First-principles data

| Crystal | Case | Method | Remark | Bader atomic charge Q(H) of the reacting atom in the transition-state structure [e] | Bader atomic charge Q(Cu) of the reacting atom in the transition-state structure [e] |
|---|---|---|---|---|---|
| hydroxyl-covered α-Al$_{2}$O$_{3}$(0001) surface bearing 15.3 bridging OH groups nm⁻² | reaction O-H* + Cu(acac)2 → O-Cu(acac)* + Hacac (first ligand exchange), periodic surface cell, 1.37 nm² | r2SCAN+rVV10 | the saddle may be that of another motion | 0.64 | 1.27 |